amorphous mixed oxide of indium, gallium and zinc in the atomic proportions 3:1:2, O atom (bonded to 1 In, 1 Ga and 1 Zn; 3.33 Å from the defect) at interstitial H (charge -1; as H on metal; nearest metals Zn at 1.7 Å, In at 2.0 Å, Ga at 2.9 Å, Zn at 2.9 Å and Zn at 3.2 Å) / r2SCAN (remark: such values missed their lab check; a learned potential made the glass; usually not the lowest form at this charge) / ¹⁷O quadrupolar coupling constant C_Q 5.38 MHz / electric field gradient asymmetry parameter 0.59
a-SiO2 slab with 4.1 surface OH per nm², reaction O-H* + MoF6 → O-MoF5* + HF at a full inhibitor layer of bis(dimethylamino)dimethylsilane (bound by SiMe2(NMe2)2 + H* → SiC4H12N* + C2H7N; 2.1 per nm²), less one molecule per cell,, cell footprint 1.45 nm², gas pressure set to 10 Pa / transition-state theory on rev-vdW-DF2//r2SCAN+rVV10 (remark: not checked against measurements; its electronic state is in doubt; one patch of a glass that a learned potential made; the reference layer relaxed to a lower form; the slab has a lower form; with estimated vibrations) / common logarithm of the net per-site reaction rate in s⁻¹ at 250 °C, competition from other reactions ignored -6.4 / common logarithm of the net per-site reaction rate in s⁻¹ at 400 °C, competition from other reactions ignored -4.9 / common logarithm of the net per-site reaction rate in s⁻¹ at 550 °C, competition from other reactions ignored -3.9
P21/c-phase Hf0.25Zr0.75O2 with an uncompensated oxygen-vacancy concentration of 1.56% of oxygen sites, zero pressure, one Zr24Hf8O63 SQS / r2SCAN+rVV10 / crystallographic density 6.907 g/cm^3 / effective polar optical phonon frequency 351 cm-1
Se-substituted InP (F-43m, 3.12% Se occupancy on the P site, 6.1×10²⁰ cm⁻³), neutral impurity centers of point symmetry -43m, periodically repeated, lattice vectors from the r2SCAN+rVV10 pristine crystal / r2SCAN (remark: not checked against measurements) / avg. NN bond length at the Se atom 2.707 Å / shift of Se away from its nominal lattice site 0.00 Å / ⟨dNN⟩ of the replaced atom in the pure host 2.549 Å
surface reaction CO2_ads → CO_ads + O_ads on Mo(110) with 10.7 × 10¹⁴ cm⁻² of preadsorbed O, in-plane cell area 1.12 nm² / harmonic transition-state theory on rev-vdW-DF2 (remark: this method missed its lab check on clean surfaces' barriers; the layer has a lower arrangement that the search missed; any barrier to entering the layer is left out) / log10 of the unblocked reaction probability per gas-surface encounter at 300 °C (no blocking by the layer) -0.9
single gas-phase pair of neutral Br and Mo atoms, positive sign corresponds to δ+ on Mo, lowest electronic state obtained / scalar-relativistic r2SCAN / dipole moment at a separation of 0.3 Å -0.43 D / dipole moment at a separation of 0.35 Å -0.93 D / dipole moment at a separation of 0.4 Å -0.90 D / dipole moment at a separation of 0.45 Å 0.58 D / dipole moment at a separation of 0.5 Å -1.19 D / dipole moment at a separation of 0.6 Å -2.50 D
Al(N(CH3)2)Cl2 fragment on the aluminum/Ir-terminated IrAl(110) surface / detailed balance with unit sticking on r2SCAN+rVV10//rev-vdW-DF2 (remark: the same calculation in rev-vdW-DF2 missed its lab check on binding energies) / lg(k_des/s⁻¹) at T = 200 °C -10.8 / lg(k_des/s⁻¹) at T = 300 °C -5.8 / lg(k_des/s⁻¹) at T = 400 °C -2.2
In-doped wurtzite GaN with In on 16.7% of cation sites, (0001) film, -1% epitaxial strain, one Ga40In8N48 SQS supercell / r2SCAN+rVV10 / cell volume normalised by the number of cation sites 23.51 Å³ / c/a ratio 1.651 / ū (cell-averaged internal parameter) 0.3745 / σin-plane, mean (+ tensile, − compressive) -4.3 GPa
reaction Zn(C2H5)(acac)* → Zn(acac)* + C2H5* on Ir(111), acac: acetylacetonate / optB88-vdW//rev-vdW-DF2 (remark: the same calculation in rev-vdW-DF2 missed its lab check) / barrier height from the adsorbed reactant to the transition state 0.03 eV / Ea,app (from the gas-phase reactant) -2.48 eV
single gas-phase pair of neutral Cl and Ta atoms, pair potential normalized to the Coulomb repulsion of the bare nuclei, lowest electronic state obtained / scalar-relativistic r2SCAN (remark: not checked against measurements) / screening function at an interatomic distance of 0.7 Å 0.0213 / screening function at an interatomic distance of 0.8 Å 0.0149 / screening function at an interatomic distance of 0.9 Å 0.0104
Si0.5Ge0.5(100)-(2×1):H with one H per dimer atom, Ge atom (in Cl3Ge; bonded to 3 Cl, and to Ge of the surface) of reacted GeCl4 (split into Cl3Ge (on Ge) and Cl (on Si)), adsorbed at a surface density of 0.82 × 10¹⁴ per cm² / r2SCAN+rVV10 (remark: one random arrangement of the alloy; other products may be lower) / Ge-Cl bond length (min) 2.15 Å / max. Ge-Cl bond distance 2.16 Å / Ge–Ge bond distance to the substrate surface 2.45 Å / vertical position with respect to the top non-H surface atom prior to adsorption 2.4 Å
organosilicate glass (SiCOH) with 25% of its bridges as Si-CH2-Si (Si32C16O48H32 model), one triplet O2 molecule, at one cell's bottleneck, in a ring of 8 Si, 2 C and 6 O atoms, centred 1.67 Å from the nearest atom of the undisturbed glass, closest contact O to H 2.32 Å / PBE0-D3(BJ) on r2SCAN+rVV10 geometries (remark: not checked against measurements; the glass is a bond-switching model; the search can miss sites where the gas takes an electron or reacts) / activation energy of permeability (peak of the lowest-barrier path across the glass, gas-phase reference) 0.51 eV / energy barrier for diffusion along the easiest path through the glass (highest point minus lowest-energy site) 0.73 eV